Calculated properties

According to DFT-LDA, Sn2TeO5 (P-42_1c) has a theoretical band gap of 0.92 eV.
At the GGA-PBEsol level, TaTiNb5Pd (Immm) (+1.2% axial strain in the [100] direction) shows a theoretical band gap of 0.00 eV.